Computed values

missing-atom defect in the (111) surface of a bcc W crystal, ideal truncation of the bulk crystal by RPBE (remark: not checked against measurements; this ideal face wouldn't be stable in equilibrium) → formation energy with respect to the bulk 0.72 eV
gas-phase dissociation SiEt(OMe)3⁺ → SiEt(OMe)2⁺ + OCH3 by ωB97M-V//ωB97X-D3(BJ) (remark: not checked against measurements) → E_diss at 0 K 2.05 eV
amorphous Rh2Si (a-Rh2Si), generated by the melt-quench method, ionic motion neglected by r²SCAN + Kubo-Greenwood on PBEsol geometries (remark: this method missed its lab check on glasses; a learned potential made the glass) → ρ_res 144 μΩ cm
decomposition of surface-bound CH2C(CH)OH to surface-bound CH2C(CH)O and hydrogen adatom on Rh(111) by optB88-vdW//rev-vdW-DF2 (remark: the same calculation in rev-vdW-DF2 missed its lab check) → forward activation barrier from the adsorbed reactant 0.88 eV